Simulation summary

Crystal, System, Functional, Remark, D_0 [eV]
F atom loss from gaseous TiF3(NH2) to form TiF2(NH2), -, CCSD(T)//ωB97X-D3(BJ), not checked against measurements, 5.84
Cl atom loss from gaseous HfCl3(O2CH) to form HfCl2(O2CH), -, ωB97M-V//ωB97X-D3(BJ), not checked against measurements, 5.18
Cl atom loss from gaseous NbCl5 to form NbCl4, -, PBE0-D3(BJ)//ωB97X-D3(BJ), not checked against measurements, 2.89
gas-phase dissociation TeMeCl → TeMe + Cl, -, r2SCAN-D4//ωB97X-D3(BJ), not checked against measurements, 2.63
gas-phase dissociation ZnEt2(NCMe) → ZnEt2 + MeCN, NCMe: acetonitrile, ωB97M-V//ωB97X-D3(BJ), not checked against measurements, 0.22
gas-phase dissociation SiCp → Si + Cp, -, ωB97M-V//ωB97X-D3(BJ), not checked against measurements, 3.08
MnCl(CO)2 + CO dissociation channel of the isolated MnCl(CO)3 molecule, -, ωB97M-V//ωB97X-D3(BJ), not checked against measurements, 0.58
gas-phase dissociation Zr(OMe)3 → Zr(OMe)2 + OCH3, -, r2SCAN-D4//ωB97X-D3(BJ), not checked against measurements; a ground state's spin is unsure, 5.03
gas-phase dissociation APTES → CH3CH2OSi(O)(OCH2CH3)CH2CH2CH2NH2 + C2H5, parent molecule: (3-aminopropyl)triethoxysilane, B2GP-PLYP-D3(BJ)//ωB97X-D3(BJ), not checked against measurements, 3.85
the gas-phase dissociation Co(SiCl3)(CO) → Co(CO) + SiCl3, -, B2GP-PLYP-D3(BJ)//ωB97X-D3(BJ), not checked against measurements, 3.22
the gas-phase dissociation Si(CF3)F2 → Si(CF3)F + F, -, ωB97M-V//ωB97X-D3(BJ), not checked against measurements, 4.83
SnH3 + NH2 dissociation channel of the isolated SnH3(NH2) molecule, -, ωB97M-V//ωB97X-D3(BJ), not checked against measurements, 3.12
gas-phase dissociation Nb(NtBu)(NEt2)2 → Nb(NEt2)2 + NtBu, -, B2GP-PLYP-D3(BJ)//ωB97X-D3(BJ), not checked against measurements, 5.74
the gas-phase dissociation Ta(NEt)Cl3 → TaCl3 + NEt, -, ωB97M-V//ωB97X-D3(BJ), not checked against measurements; a ground state's spin is unsure; spin-contaminated, 5.94
Br atom loss from gaseous SiCl2Br to form SiCl2, -, CCSD(T)//ωB97X-D3(BJ), not checked against measurements, 2.06
dissociation of gaseous LiBr into Li and Br atoms, -, B2GP-PLYP-D3(BJ)//ωB97X-D3(BJ), not checked against measurements, 4.13
gas-phase dissociation SbH2(NMe2) → SbH2 + NMe2, -, r2SCAN-D4//ωB97X-D3(BJ), not checked against measurements, 1.79
gas-phase dissociation 4-MeOC6H4NH2 → C7H8NO (SMILES COc1ccc([NH])cc1) + H, parent molecule: 4-methoxyaniline, ωB97M-V//ωB97X-D3(BJ), not checked against measurements, 3.73
gas-phase dissociation TiEtCl → TiEt + Cl, -, r2SCAN-D4//ωB97X-D3(BJ), not checked against measurements, 5.06
gas-phase dissociation ZrCl2(NMe2)2 → ZrCl2(NMe2) + NMe2, -, r2SCAN-D4//ωB97X-D3(BJ), not checked against measurements, 3.60
gas-phase dissociation NiMe2 → NiMe + CH3, -, CCSD(T)//ωB97X-D3(BJ), not checked against measurements; a ground state's spin is unsure, 1.83
the gas-phase dissociation nBuOH → CH3CH2CH2CHOH + H, parent molecule: 1-butanol, B2GP-PLYP-D3(BJ)//ωB97X-D3(BJ), not checked against measurements, 3.92
dissociation of gaseous SiBr into Si and Br atoms, -, CCSD(T)//ωB97X-D3(BJ), not checked against measurements, 3.67
gas-phase dissociation AlMe2(OSiMe3) → AlMe2 + OSiMe3, -, ωB97M-V//ωB97X-D3(BJ), not checked against measurements, 5.93
NbCl4 + SiH3 dissociation channel of the isolated Nb(SiH3)Cl4 molecule, -, ωB97M-V//ωB97X-D3(BJ), not checked against measurements, 1.37
gas-phase dissociation ZrF4(py) → ZrF3(py) + F, py: pyridine, B2GP-PLYP-D3(BJ)//ωB97X-D3(BJ), not checked against measurements, 6.68
the gas-phase dissociation TeMeCl → TeCl + CH3, -, B2GP-PLYP-D3(BJ)//ωB97X-D3(BJ), not checked against measurements, 2.17
gas-phase dissociation Ta(NtBu)(OH) → Ta(OH) + NtBu, -, r2SCAN-D4//ωB97X-D3(BJ), not checked against measurements, 6.23
gas-phase dissociation SnCl2(NMe3) → SnCl2 + NMe3, -, ωB97M-V//ωB97X-D3(BJ), not checked against measurements, 1.16
gas-phase dissociation c-Si6H12 → H11Si6 (SMILES [SiH]1[SiH2][SiH2][SiH2][SiH2][SiH2]1) + H, parent molecule: cyclohexasilane, r2SCAN-D4//ωB97X-D3(BJ), not checked against measurements, 3.42
O atom loss from gaseous SnO(OH)2 to form Sn(OH)2, -, CCSD(T)//ωB97X-D3(BJ), not checked against measurements, 2.49
the gas-phase dissociation SiMe(NC4H8) → Si(NC4H8) + CH3, ligand: pyrrolidino, r2SCAN-D4//ωB97X-D3(BJ), not checked against measurements, 2.84